At the r2SCAN+rVV10 level, RbAuF$_4$ in I4/mcm shows a calculated density of 5.45 g/cm^3 and an E$_{coh}$ of 3.33 eV/atom. Experimentally, RbAuF4 (I4/mcm) has a density of 5.25 g/cm³ (KBrF4 type, powder, X-ray density).

According to r2SCAN with spin-orbit coupling, TlCuS in P4/nmm has a r²SCAN band gap including spin–orbit coupling of 0.27 eV.

At the r2SCAN meta-GGA level, Sr$_3$Pd$_5$Zn$_4$ in C2/m shows a cell volume per atom of 19.2 Å3/atom.

At the r2SCAN meta-GGA level, Hf$_2$Pd$_2$In in P4$_2$/mnm (no spin) shows a cell volume per atom of 18.9 Å3/atom.